## hexagonal ruthenium (P6₃/mmc, no. 194), Cl-F pair (both atoms off-center substitutionals on Ru sites), supercell of 96 sites, Cl and F 2.42 Å apart on sites 2.65 Å apart, no host atom adjacent to both, 4 Ru around Cl, 2 Ru around F
r²SCAN results
minimum F-Ru distance: 2.07 Å
displacement of F from the ideal lattice site: 0.82 Å